{"formula": "amorphous In-Ga-Zn oxide (In:Ga:Zn = 2:1:1)", "case": "O atom (bonded to 2 In and 1 Ga; 2.79 Å from the defect) at interstitial H (charge -1; as H on metal; nearest metals Ga at 1.8 Å, In at 2.0 Å, Zn at 2.5 Å, In at 3.1 Å and Ga at 3.2 Å)", "xc": "DFT-r2SCAN", "remark": "such values missed their lab check; a learned potential made the glass; usually not the lowest form at this charge", "electric quadrupole coupling constant C_Q of the O-17 nucleus [MHz]": 5.17, "quadrupole asymmetry parameter η": 0.38}
{"formula": "In-Ga-O in the amorphous phase (In:Ga at. ratio 1:1)", "case": "O atom (bonded to 1 In and 3 Ga; 2.70 Å from the defect) at an O vacancy holding one H (charge +1; as H on metal; the missing O was bonded to 3 In and 1 Ga; nearest metals Ga at 1.9 Å, In at 2.2 Å, In at 2.5 Å, In at 2.8 Å and In at 3.2 Å)", "xc": "DFT-r2SCAN", "remark": "such values missed their lab check; a learned potential made the glass", "electric quadrupole coupling constant C_Q of the O-17 nucleus [MHz]": 2.30, "quadrupole asymmetry parameter η": 0.78}
{"formula": "amorphous InGaZnO4 (cooled at 270 K/ps)", "case": "O atom (bonded to 2 In and 1 Ga at 1.84 to 2.20 Å), defect-free, quenched sample 1", "xc": "r2SCAN with semicore states", "remark": "such values missed their lab check; a learned potential made the glass; the sign means little, as η is near 1", "electric quadrupole coupling constant C_Q of the O-17 nucleus [MHz]": 5.86}
{"formula": "am-Ga2O3", "case": "O atom (bonded to 3 Ga; 3.53 Å from the defect) at an O vacancy (charge +2; the missing O was bonded to 4 Ga; nearest metals Ga at 1.9 Å, Ga at 2.1 Å, Ga at 2.4 Å, Ga at 2.6 Å and Ga at 3.1 Å)", "xc": "HSE06 on r2SCAN geometries", "remark": "such values missed their lab check; a learned potential made the glass", "electric quadrupole coupling constant C_Q of the O-17 nucleus [MHz]": 6.31}